r2SCAN+SOC gives tetragonal MnAgZnIn (space group P4mm, No. 99) (-2.25% uniaxial strain along [110]) an electronic DOS in a window of about ±0.2 eV centered on the Fermi energy of 0.405 states/eV per atom, a largest local spin magnetic moment μ_spin of 3.695 μB and a largest orbital moment magnitude on any atom of 0.006 μB. PBEsol predicts that monoclinic YNi₂B₂ (space group C2/c, No. 15) has an electronic DOS in a window of about ±0.2 eV centered on the Fermi energy of 0.466 states/eV per atom. HSE12 gives cubic Laves phase TiCo₂ (+3% biaxial strain in the (110) plane, other dimensions held) an electronic DOS in a window of about ±0.2 eV centered on the Fermi energy of 0.704 states/eV per atom, an E(ε) − E(0) of 25.39 meV per atom and an avg. in-plane stress (+ = tension) of 12.98 GPa. r2SCAN+SOC predicts that tetragonal CrNi₂Ag (space group P4/mmm, No. 123) (at 5 GPa) has an electronic DOS in a window of about ±0.2 eV centered on the Fermi energy of 0.822 states/eV per atom and a mean magnitude of the group velocity on the Fermi surface of 3.425 10⁵ m/s. WC predicts that rhombohedral Zr₂CO (space group R3m, No. 160) has an electronic DOS in a window of about ±0.2 eV centered on the Fermi energy of 0.161 states/eV per atom and a mean magnitude of the group velocity on the Fermi surface of 4.033 10⁵ m/s. r2SCAN+rVV10 gives TiAgNiAl (space group F-43m) an electronic DOS in a window of about ±0.2 eV centered on the Fermi energy of 0.514 states/eV per atom and a mean magnitude of the group velocity on the Fermi surface of 3.414 10⁵ m/s. PBEsol predicts that CoCuPd8 (space group Cmmm) (at 6 GPa) has an electronic DOS in a window of about ±0.2 eV centered on the Fermi energy of 1.506 states/eV per atom, a spin polarization near E_F of -37.45 % and a largest local spin magnetic moment μ_spin of 2.102 μB. HSE12s predicts that tetragonal BaMgRh₂N₂ (space group P4/mmm, No. 123) (on the lattice of CaMgRh2N2) has an electronic DOS in a window of about ±0.2 eV centered on the Fermi energy of 0.385 states/eV per atom. r2SCAN gives tetragonal TaVAl₂ (space group P4/mmm, No. 123) an electronic DOS in a window of about ±0.2 eV centered on the Fermi energy of 0.542 states/eV per atom, a mean magnitude of the group velocity on the Fermi surface of 3.593 10⁵ m/s, a free-carrier plasma energy averaged over all directions of 4.616 eV, an in-plane Drude plasma frequency of 3.964 eV, an intraband plasma energy for polarisation parallel to the c axis of 5.700 eV and a (ρλ)_avg over directions of 12.53 10⁻¹⁶ Ω m². optB88-vdW gives β-Sn (space group I41/amd) an electronic DOS in a window of about ±0.2 eV centered on the Fermi energy of 0.507 states/eV per atom, a mean magnitude of the group velocity on the Fermi surface of 12.19 10⁵ m/s, a free-carrier plasma energy averaged over all directions of 8.763 eV, an in-plane Drude plasma frequency of 9.127 eV, an intraband plasma energy for polarisation parallel to the c axis of 7.986 eV and a (ρλ)_avg over directions of 8.518 10⁻¹⁶ Ω m². PBEsol predicts that tetragonal V₂ZnPd₅ (space group I4/mmm, No. 139) has an electronic DOS in a window of about ±0.2 eV centered on the Fermi energy of 1.042 states/eV per atom, a spin polarization near E_F of 91.96 %, a G_Hill of 79.80 GPa, a VRH Young's modulus of 210.1 GPa, an elastic stiffness coefficient c11 of 315.7 GPa and an elastic stiffness coefficient c12 of 96.23 GPa. HSE06 predicts that HfTiPd2W2 (space group Imm2) has an electronic DOS in a window of about ±0.2 eV centered on the Fermi energy of 0.526 states/eV per atom.